DFT results

compound  symmetry  functional  calculated lowest direct bandgap [eV]
Ba₃P₃O₁₀Cl  Pca2₁  PBE+D3  5.40